(2×1)-reconstructed Si(100) surface with each dimer atom capped by one H, F atom (bonded to Si of the surface) of adsorbed atomic F, coverage 0.85 × 10¹⁴ cm⁻²
functional: r2SCAN ΔSCF on r2SCAN+rVV10 geometries
remark: not checked against measurements; a bond of the surface opens
F 1s XPS chemical shift referenced to the F atom bonded to H in the free HF molecule: -4.08 eV
initial-state contribution to the fluorine 1s chemical shift from fluorine bonded to hydrogen in HF vapour: -0.09 eV
final-state contribution to the F 1s core-level shift relative to F bonded to H in gas-phase HF: -3.99 eV

Ru(0001), with a quarter layer of O in hcp hollows (2×2), F atom (bonded to S; one of 2 alike) of intact adsorbed SF4, coverage 0.99 per nm²
functional: r2SCAN ΔSCF on r2SCAN+rVV10 geometries
remark: not checked against measurements; at best metastable, as a reacted form is lower; a bond of the surface opens
EB(F 1s) plus adsorbate-free surface work function, minus EB of F bonded to S in gaseous SF4 (F–S 1.56 Å): -5.05 eV
initial-state part of the F 1s shift (relative to F bonded to S in gaseous SF4, F-S 1.56 Å, after adding the adsorbate-free surface's work function): -1.60 eV
final-state (screening) part of the F 1s shift (relative to F bonded to S in gaseous SF4, F-S 1.56 Å, after adding the adsorbate-free surface's work function): -3.45 eV

bare, unpassivated (-111) surface of the monoclinic polymorph of HfO2, F atom (bonded to Cl) of intact adsorbed ClF3, coverage 0.76 × 10¹⁴ cm⁻²
functional: HSE06 ΔSCF on r2SCAN+rVV10 geometries
remark: not checked against measurements; at best metastable, as a reacted form is lower; less sure, as electrons probably drifted into a level that the hole pulls down
shift in fluorine 1s binding energy from that of fluorine bonded to chlorine at a distance of 1.61 Å in ClF3 vapour: -5.34 eV